Calculated properties

Ag (Fm-3m, No. 225), Be impurity by r2SCAN (remark: this method missed its lab check on differences between solutes) => equilibrium vacancy-mechanism diffusion activation energy Q, measured from its lowest-energy site 1.12 eV
Au (Fm-3m), dissolved K by r2SCAN (remark: this method missed its lab check on differences between solutes) => equilibrium vacancy-mechanism diffusion activation energy Q, measured from its lowest-energy site 0.51 eV